Calculated properties

compound; symmetry; system; method; result; expt.
tetragonal CuRu4Ta2Ti3; P4mm; -; PBEsol; "lattice constant a 3.055 Å; lattice constant c 15.62 Å; density 11.09 g/cm³; mean distance to the nearest neighbour 2.642 Å"; -
15R-ZnS; -; pressure: 3 GPa; PBEsol; "lattice constant a 3.740 Å; lattice constant c 45.92 Å; density 4.364 g/cm³; mean distance to the nearest neighbour 2.291 Å; shortest distance from Zn to its first shell of neighbours 2.290 Å; longest distance from Zn to its first shell of neighbours 2.296 Å"; "ZnS (SiC-type polytype, c = 46.79 A, R3m) at ambient pressure: a = 3.822, c = 46.79 Å; ZnS (phase not stated) at ambient pressure: density 4.09 g/cm³ (Irtran 2)"
monoclinic Sn2In2Au; C2/c; -; PBE; "lattice constant a 6.713 Å; lattice constant b 11.88 Å; lattice constant c 6.534 Å; density 8.474 g/cm³; mean distance to the nearest neighbour 2.886 Å; β of the conventional cell 92.22 °"; -
Zr; Fm-3m; -; PBE; "lattice constant a 4.528 Å; density 6.525 g/cm³; mean distance to the nearest neighbour 3.202 Å"; Zr (α, P63/mmc): density 6.5 g/cm³
orthorhombic Ti2HfSrBa2O9; Cmmm; (001)-plane biaxial strain: +1%; r2SCAN; "lattice constant a 5.754 Å; lattice constant b 17.23 Å; lattice constant c 4.020 Å; density 6.504 g/cm³; mean distance to the nearest neighbour 2.158 Å; shortest distance from Sr to its first shell of neighbours 2.835 Å"; -
VPtSSe3; P3m1; +0.8% biaxial strain in the (0001) plane; PBE+D3(BJ); "lattice constant a 3.585 Å; lattice constant c 10.45 Å; density 7.355 g/cm³; mean distance to the nearest neighbour 2.478 Å; shortest distance from Pt to its first shell of neighbours 2.407 Å; longest distance from Pt to its first shell of neighbours 2.482 Å"; -
trigonal ZnCdO2; P3m1; pressure: 5 GPa; PBEsol; "lattice constant a 3.316 Å; lattice constant c 5.601 Å; density 6.534 g/cm³; mean distance to the nearest neighbour 1.991 Å; shortest distance from Zn to its first shell of neighbours 1.915 Å; longest distance from Zn to its first shell of neighbours 1.998 Å"; -
monoclinic TiPt4Si3; Pm; -; PBEsol; "lattice constant a 5.747 Å; lattice constant b 3.675 Å; lattice constant c 5.842 Å; density 12.31 g/cm³; mean distance to the nearest neighbour 2.412 Å; β of the conventional cell 93.93 °"; -
Sn3As4; P63/m; -; PBE; "lattice constant a 11.21 Å; lattice constant c 4.332 Å; density 4.618 g/cm³; mean distance to the nearest neighbour 2.677 Å; shortest distance from Sn to another atom 2.661 Å"; -
rhombohedral FeMn3Bi4O12; R3; -; PBE+U; "lattice constant a 5.633 Å; lattice constant c 28.13 Å"; -
GaAlNP; Pmm2; -0.75% uniaxial strain along [100]; PBEsol; "lattice constant a 3.462 Å; lattice constant b 3.530 Å; lattice constant c 4.917 Å; density 3.915 g/cm³; mean distance to the nearest neighbour 2.059 Å; shortest distance from Al to its first shell of neighbours 1.954 Å"; -
trigonal MoWN2; P-3m1; -; PBE; "lattice constant a 2.859 Å; lattice constant c 5.745 Å; density 12.57 g/cm³; mean distance to the nearest neighbour 2.185 Å; shortest distance from N to its first shell of neighbours 2.182 Å; longest distance from N to its first shell of neighbours 2.194 Å"; -
zinc-blende InSb; F-43m; +1% biaxial strain in the (111) plane; PBE; "lattice constant a 6.667 Å; density 5.303 g/cm³; mean distance to the nearest neighbour 2.876 Å; shortest distance from Sb to its first shell of neighbours 2.876 Å; longest distance from Sb to its first shell of neighbours 2.891 Å; strain normal to the (111) plane -0.590 %"; "unstrained InSb (F-43m): a = 6.48 Å (300 K); unstrained InSb (cubic -43m, F-43m): density 5770 kg/m³"
cubic Zn3P2; Pn-3m; pressure: 12 GPa; PBE; "lattice constant a 5.473 Å; density 5.230 g/cm³; mean distance to the nearest neighbour 2.370 Å; shortest distance from P to its first shell of neighbours 2.370 Å; longest distance from P to its first shell of neighbours 2.370 Å; change in volume -11.73 %"; Zn3P2 (P42/nmc) at ambient pressure: density 4.55 g/cm³ (288 to 298 K)
face-centered cubic Mo; -; -; PBE; "lattice constant a 4.000 Å; density 9.959 g/cm³; mean distance to the nearest neighbour 2.828 Å"; Mo (bcc, Im-3m): density 10.2 g/cm³ (298 K)
trigonal GeSiO4; P321; (0001)-plane biaxial strain: +1%; r2SCAN; "lattice constant a 5.156 Å; lattice constant c 8.864 Å; density 2.681 g/cm³; mean distance to the nearest neighbour 1.660 Å; shortest distance from O to its first shell of neighbours 1.604 Å; longest distance from O to its first shell of neighbours 1.744 Å"; -